PBEsol ΔSCF on r2SCAN geometries gives Ru substituting for Ga (Ru_Ga) in cubic GaP (charge +1, atom: P with 1 Ru at 2.27 Å and 3 Ga at 2.41 Å, 2.3 Å from the defect) (remark: such values missed their lab check, which had only other elements; one k-point can split like atoms by about 0.3 eV) a ΔEB(P 2p) relative to the perfect crystal of 0.48 eV.